A surface Cu atom (bonded to 9 Cu, and to C and Ni of the adsorbate; 0.1 Å above the adsorbate-free surface's top heavy atom; one of 3 alike) beside intact adsorbed Ni(CO)4 on bare Cu(111) (coverage 1.14 per nm²) was studied in PBEsol ΔSCF on r2SCAN+rVV10 geometries (remark: its lab check passed, but had no case like this), where its Cu 2p3/2 core-level binding energy (CLBE, Fermi-level reference, aligned to one measured peak) equals 933.33 eV and its Cu 2p3/2 chemical shift referenced to the substrate's own Cu 2p3/2 line equals 0.52 eV.